Task: estimate the HSE06+SOC result for electrons in Zr2N2S (P-3m1).
Answer: Seebeck coefficient at 900 K (doping 1e+18 per cm³) -591 μV/K, Seebeck coefficient at 900 K (doping 1e+19 per cm³) -394 μV/K, Seebeck coefficient at 900 K (doping 1e+20 per cm³) -205 μV/K and Seebeck coefficient at 900 K (doping 1e+21 per cm³) -65 μV/K

Task: estimate the r²SCAN+SOC result for electron carriers in tetragonal RhNiAs (P4/nmm) (remark: The undoped crystal's own electrons and holes change the coefficient by 10 μV/K or more up to 10²¹ per cm³ at 300 K, up to 10²¹ at 600 K and up to 10²¹ at 900 K, and the second set's often at heavier doping and lower temperature too. Those values hang on the overlap, and on giving electrons and holes the same relaxation time. r2SCAN can close a real gap. HSE06 gives these bands no gap).
Answer: Seebeck coefficient at 900 K (doping 1e+18 per cm³) -15 μV/K, Seebeck coefficient at 900 K (doping 1e+19 per cm³) -15 μV/K, Seebeck coefficient at 900 K (doping 1e+20 per cm³) -15 μV/K and Seebeck coefficient at 900 K (doping 1e+21 per cm³) -14 μV/K

Q: What does HSE06+SOC give for electrons in Sr2CaP2 (Cmc21)?
A: The Seebeck coefficient at 900 K (doping 1e+18 per cm³) is -575 μV/K, the Seebeck coefficient at 900 K (doping 1e+19 per cm³) is -379 μV/K, the Seebeck coefficient at 900 K (doping 1e+20 per cm³) is -203 μV/K and the Seebeck coefficient at 900 K (doping 1e+21 per cm³) is -104 μV/K.

Q: What does r²SCAN+SOC give for valence-band holes in orthorhombic NiTaAs (Pnma) (remark: The undoped crystal's own electrons and holes change the coefficient by 10 μV/K or more up to 10²¹ per cm³ at 300 K, up to 10²¹ at 600 K and up to 10²¹ at 900 K, and the second set's often at heavier doping and lower temperature too. Those values hang on the overlap, and on giving electrons and holes the same relaxation time. r2SCAN can close a real gap. HSE06 gives these bands no gap)?
A: The Seebeck coefficient at 900 K (doping 1e+18 per cm³) is 11 μV/K, the Seebeck coefficient at 900 K (doping 1e+19 per cm³) is 11 μV/K, the Seebeck coefficient at 900 K (doping 1e+20 per cm³) is 18 μV/K and the Seebeck coefficient at 900 K (doping 1e+21 per cm³) is 57 μV/K.

Q: What does r²SCAN+SOC give for electron carriers in monoclinic strontium monofluorophosphate (P21/c)?
A: The Seebeck coefficient at 900 K (doping 1e+18 per cm³) is -545 μV/K, the Seebeck coefficient at 900 K (doping 1e+19 per cm³) is -348 μV/K and the Seebeck coefficient at 900 K (doping 1e+20 per cm³) is -164 μV/K.

Task: estimate the r²SCAN+SOC result for electron carriers in triclinic InPSeS3 (P1).
Answer: Seebeck coefficient at 900 K (doping 1e+18 per cm³) -713 μV/K, Seebeck coefficient at 900 K (doping 1e+19 per cm³) -515 μV/K, Seebeck coefficient at 900 K (doping 1e+20 per cm³) -321 μV/K and Seebeck coefficient at 900 K (doping 1e+21 per cm³) -147 μV/K

Task: estimate the HSE06+SOC result for electron carriers in rhombohedral MoIn6O12 (R-3).
Answer: Seebeck coefficient at 900 K (doping 1e+18 per cm³) -799 μV/K, Seebeck coefficient at 900 K (doping 1e+19 per cm³) -601 μV/K, Seebeck coefficient at 900 K (doping 1e+20 per cm³) -402 μV/K and Seebeck coefficient at 900 K (doping 1e+21 per cm³) -202 μV/K

Q: What does HSE06+SOC give for electrons in BaAlGeF (P4/nmm)?
A: The Seebeck coefficient at 900 K (doping 1e+18 per cm³) is 39 μV/K, the Seebeck coefficient at 900 K (doping 1e+19 per cm³) is 38 μV/K, the Seebeck coefficient at 900 K (doping 1e+20 per cm³) is 29 μV/K and the Seebeck coefficient at 900 K (doping 1e+21 per cm³) is -42 μV/K.

Task: estimate the HSE06+SOC result for valence-band holes in sodalite-type Mg4P6N12S (remark: The holes are so heavy that they may hop rather than move in bands, which the calculation assumes).
Answer: Seebeck coefficient at 900 K (doping 1e+18 per cm³) 876 μV/K, Seebeck coefficient at 900 K (doping 1e+19 per cm³) 677 μV/K, Seebeck coefficient at 900 K (doping 1e+20 per cm³) 479 μV/K and Seebeck coefficient at 900 K (doping 1e+21 per cm³) 279 μV/K

Task: estimate the r²SCAN+SOC result for electron carriers in monoclinic Ga2SrAs2 (P2/m) (remark: The undoped crystal's own electrons and holes change the coefficient by 10 μV/K or more up to 10¹⁸ per cm³ at 900 K, and the second set's often at heavier doping and lower temperature too. Those values hang on the gap, and on giving electrons and holes the same relaxation time. r2SCAN usually makes a gap too narrow. HSE06 gives these bands a gap of 0.83 eV).
Answer: Seebeck coefficient at 900 K (doping 1e+18 per cm³) -333 μV/K, Seebeck coefficient at 900 K (doping 1e+19 per cm³) -352 μV/K, Seebeck coefficient at 900 K (doping 1e+20 per cm³) -219 μV/K and Seebeck coefficient at 900 K (doping 1e+21 per cm³) -108 μV/K

Task: estimate the r²SCAN+SOC result for valence-band holes in hexagonal titanium monosulfide (P-6m2) (remark: The undoped crystal's own electrons and holes change the coefficient by 10 μV/K or more up to 10²⁰ per cm³ at 300 K, up to 10²¹ at 600 K and up to 10²¹ at 900 K, and the second set's often at heavier doping and lower temperature too. Those values hang on the overlap, and on giving electrons and holes the same relaxation time. r2SCAN can close a real gap. HSE06 gives these bands no gap).
Answer: Seebeck coefficient at 900 K (doping 1e+18 per cm³) 32 μV/K, Seebeck coefficient at 900 K (doping 1e+19 per cm³) 33 μV/K, Seebeck coefficient at 900 K (doping 1e+20 per cm³) 37 μV/K and Seebeck coefficient at 900 K (doping 1e+21 per cm³) 67 μV/K

Q: What does HSE06+SOC give for valence-band holes in monoclinic TiZr2Mg3N6 (C2/m)?
A: The Seebeck coefficient at 900 K (doping 1e+18 per cm³) is 740 μV/K, the Seebeck coefficient at 900 K (doping 1e+19 per cm³) is 542 μV/K, the Seebeck coefficient at 900 K (doping 1e+20 per cm³) is 347 μV/K and the Seebeck coefficient at 900 K (doping 1e+21 per cm³) is 167 μV/K.

Task: estimate the r²SCAN+SOC result for electron carriers in tetragonal Ga4GeSb2Te (I-42m) (remark: The undoped crystal's own electrons and holes change the coefficient by 10 μV/K or more up to 10¹⁸ per cm³ at 600 K and up to 10¹⁹ at 900 K, and the second set's often at heavier doping and lower temperature too. Those values hang on the gap, and on giving electrons and holes the same relaxation time. r2SCAN usually makes a gap too narrow. HSE06 gives these bands a gap of 0.74 eV).
Answer: Seebeck coefficient at 900 K (doping 1e+18 per cm³) -204 μV/K, Seebeck coefficient at 900 K (doping 1e+19 per cm³) -289 μV/K and Seebeck coefficient at 900 K (doping 1e+20 per cm³) -159 μV/K

Task: estimate the r²SCAN+SOC result for electron carriers in tetragonal digallium pentatelluride (I4/m) (remark: The undoped crystal's own electrons and holes change the coefficient by 10 μV/K or more up to 10¹⁸ per cm³ at 900 K, and the second set's often at heavier doping and lower temperature too. Those values hang on the gap, and on giving electrons and holes the same relaxation time. r2SCAN usually makes a gap too narrow. HSE06 gives these bands a gap of 1.44 eV).
Answer: Seebeck coefficient at 900 K (doping 1e+18 per cm³) -618 μV/K, Seebeck coefficient at 900 K (doping 1e+19 per cm³) -451 μV/K, Seebeck coefficient at 900 K (doping 1e+20 per cm³) -264 μV/K and Seebeck coefficient at 900 K (doping 1e+21 per cm³) -120 μV/K

Q: What does r²SCAN+SOC give for electron carriers in tetragonal ordered CuIn0.5Al0.5S2 (I-4)?
A: The Seebeck coefficient at 900 K (doping 1e+18 per cm³) is -441 μV/K, the Seebeck coefficient at 900 K (doping 1e+19 per cm³) is -250 μV/K and the Seebeck coefficient at 900 K (doping 1e+20 per cm³) is -100 μV/K.

Task: estimate the r²SCAN+SOC result for valence-band holes in orthorhombic ordered BaTe0.5Se0.5 (Pmmn).
Answer: Seebeck coefficient at 900 K (doping 1e+18 per cm³) 686 μV/K, Seebeck coefficient at 900 K (doping 1e+19 per cm³) 488 μV/K, Seebeck coefficient at 900 K (doping 1e+20 per cm³) 296 μV/K and Seebeck coefficient at 900 K (doping 1e+21 per cm³) 130 μV/K

Q: What does HSE06+SOC give for electron carriers in orthorhombic ZrSr2O4 (Pbam)?
A: The Seebeck coefficient at 900 K (doping 1e+18 per cm³) is -611 μV/K, the Seebeck coefficient at 900 K (doping 1e+19 per cm³) is -414 μV/K, the Seebeck coefficient at 900 K (doping 1e+20 per cm³) is -224 μV/K and the Seebeck coefficient at 900 K (doping 1e+21 per cm³) is -84 μV/K.

Task: estimate the r²SCAN+SOC result for electron carriers in orthorhombic AlYGeO5 (Pbam).
Answer: Seebeck coefficient at 900 K (doping 1e+18 per cm³) -552 μV/K, Seebeck coefficient at 900 K (doping 1e+19 per cm³) -356 μV/K, Seebeck coefficient at 900 K (doping 1e+20 per cm³) -173 μV/K and Seebeck coefficient at 900 K (doping 1e+21 per cm³) -63 μV/K

Q: What does HSE06+SOC give for electron carriers in tetragonal SnCdTl2Te4 (I-42m)?
A: The Seebeck coefficient at 900 K (doping 1e+18 per cm³) is -328 μV/K, the Seebeck coefficient at 900 K (doping 1e+19 per cm³) is -424 μV/K, the Seebeck coefficient at 900 K (doping 1e+20 per cm³) is -242 μV/K and the Seebeck coefficient at 900 K (doping 1e+21 per cm³) is -85 μV/K.

Task: estimate the r²SCAN+SOC result for electron carriers in tetragonal Cu2CaO2 (I41/amd).
Answer: Seebeck coefficient at 900 K (doping 1e+18 per cm³) -484 μV/K, Seebeck coefficient at 900 K (doping 1e+19 per cm³) -291 μV/K and Seebeck coefficient at 900 K (doping 1e+20 per cm³) -139 μV/K

Task: estimate the r²SCAN+SOC result for valence-band holes in tetragonal BiMgK (P4/nmm) (remark: The undoped crystal's own electrons and holes change the coefficient by 10 μV/K or more up to 10¹⁸ per cm³ at 600 K and up to 10¹⁹ at 900 K, and the second set's often at heavier doping and lower temperature too. Those values, of which some even have their sign reversed, hang on the gap, and on giving electrons and holes the same relaxation time. r2SCAN usually makes a gap too narrow. HSE06 gives these bands a gap of 0.46 eV).
Answer: Seebeck coefficient at 900 K (doping 1e+18 per cm³) -30 μV/K, Seebeck coefficient at 900 K (doping 1e+19 per cm³) 346 μV/K, Seebeck coefficient at 900 K (doping 1e+20 per cm³) 193 μV/K and Seebeck coefficient at 900 K (doping 1e+21 per cm³) 85 μV/K

Q: What does r²SCAN+SOC give for holes in CaYCuSeS2 (Cmcm)?
A: The Seebeck coefficient at 900 K (doping 1e+18 per cm³) is 729 μV/K, the Seebeck coefficient at 900 K (doping 1e+19 per cm³) is 533 μV/K, the Seebeck coefficient at 900 K (doping 1e+20 per cm³) is 336 μV/K and the Seebeck coefficient at 900 K (doping 1e+21 per cm³) is 145 μV/K.

Q: What does HSE06+SOC give for holes in AgCuZnSnSe4 (I-4)?
A: The Seebeck coefficient at 900 K (doping 1e+18 per cm³) is 396 μV/K, the Seebeck coefficient at 900 K (doping 1e+19 per cm³) is 486 μV/K, the Seebeck coefficient at 900 K (doping 1e+20 per cm³) is 300 μV/K and the Seebeck coefficient at 900 K (doping 1e+21 per cm³) is 140 μV/K.

Task: estimate the r²SCAN+SOC result for valence-band holes in hexagonal Ca3As2P (P-62m) (remark: The undoped crystal's own electrons and holes change the coefficient by 10 μV/K or more up to 10¹⁹ per cm³ at 300 K, up to 10²⁰ at 600 K and up to 10²⁰ at 900 K, and the second set's often at heavier doping and lower temperature too. Those values, of which some even have their sign reversed, hang on the gap, and on giving electrons and holes the same relaxation time. r2SCAN usually makes a gap too narrow. HSE06 gives these bands a gap of 0.37 eV).
Answer: Seebeck coefficient at 900 K (doping 1e+18 per cm³) -152 μV/K, Seebeck coefficient at 900 K (doping 1e+19 per cm³) -136 μV/K, Seebeck coefficient at 900 K (doping 1e+20 per cm³) 49 μV/K and Seebeck coefficient at 900 K (doping 1e+21 per cm³) 79 μV/K

Task: estimate the HSE06+SOC result for electrons in Ag3NSeO3 (R3c).
Answer: Seebeck coefficient at 900 K (doping 1e+18 per cm³) -530 μV/K, Seebeck coefficient at 900 K (doping 1e+19 per cm³) -334 μV/K and Seebeck coefficient at 900 K (doping 1e+20 per cm³) -152 μV/K

Task: estimate the HSE06+SOC result for valence-band holes in tetragonal CdKSb (P4/nmm).
Answer: Seebeck coefficient at 900 K (doping 1e+18 per cm³) -66 μV/K, Seebeck coefficient at 900 K (doping 1e+19 per cm³) -30 μV/K, Seebeck coefficient at 900 K (doping 1e+20 per cm³) 158 μV/K and Seebeck coefficient at 900 K (doping 1e+21 per cm³) 86 μV/K

Task: estimate the HSE06+SOC result for valence-band holes in orthorhombic Ga2BaTe4 (Cccm).
Answer: Seebeck coefficient at 900 K (doping 1e+18 per cm³) 602 μV/K, Seebeck coefficient at 900 K (doping 1e+19 per cm³) 460 μV/K, Seebeck coefficient at 900 K (doping 1e+20 per cm³) 269 μV/K and Seebeck coefficient at 900 K (doping 1e+21 per cm³) 103 μV/K

Q: What does HSE06+SOC give for valence-band holes in orthorhombic ZnNa2Ge (Cmcm)?
A: The Seebeck coefficient at 900 K (doping 1e+18 per cm³) is -44 μV/K, the Seebeck coefficient at 900 K (doping 1e+19 per cm³) is -37 μV/K, the Seebeck coefficient at 900 K (doping 1e+20 per cm³) is 36 μV/K and the Seebeck coefficient at 900 K (doping 1e+21 per cm³) is 82 μV/K.

Task: estimate the HSE06+SOC result for valence-band holes in triclinic NbYSrBaO6 (P-1).
Answer: Seebeck coefficient at 900 K (doping 1e+18 per cm³) 878 μV/K, Seebeck coefficient at 900 K (doping 1e+19 per cm³) 680 μV/K, Seebeck coefficient at 900 K (doping 1e+20 per cm³) 482 μV/K and Seebeck coefficient at 900 K (doping 1e+21 per cm³) 284 μV/K

Q: What does HSE06+SOC give for electron carriers in rhombohedral SnCdF6 (R-3)?
A: The Seebeck coefficient at 900 K (doping 1e+18 per cm³) is -554 μV/K, the Seebeck coefficient at 900 K (doping 1e+19 per cm³) is -357 μV/K and the Seebeck coefficient at 900 K (doping 1e+20 per cm³) is -171 μV/K.

Task: estimate the r²SCAN+SOC result for electron carriers in trigonal ordered W0.5Mo0.5Se0.5S1.5 (P3m1) (remark: The undoped crystal's own electrons and holes change the coefficient by 10 μV/K or more up to 10¹⁸ per cm³ at 900 K, and the second set's often at heavier doping and lower temperature too. Those values hang on the gap, and on giving electrons and holes the same relaxation time. r2SCAN usually makes a gap too narrow. HSE06 gives these bands a gap of 1.08 eV).
Answer: Seebeck coefficient at 900 K (doping 1e+18 per cm³) -301 μV/K, Seebeck coefficient at 900 K (doping 1e+19 per cm³) -419 μV/K, Seebeck coefficient at 900 K (doping 1e+20 per cm³) -242 μV/K and Seebeck coefficient at 900 K (doping 1e+21 per cm³) -126 μV/K

Task: estimate the HSE06+SOC result for holes in AgGaO2 (Pna21) (remark: The holes are so heavy that they may hop rather than move in bands, which the calculation assumes).
Answer: Seebeck coefficient at 900 K (doping 1e+18 per cm³) 879 μV/K, Seebeck coefficient at 900 K (doping 1e+19 per cm³) 682 μV/K, Seebeck coefficient at 900 K (doping 1e+20 per cm³) 484 μV/K and Seebeck coefficient at 900 K (doping 1e+21 per cm³) 286 μV/K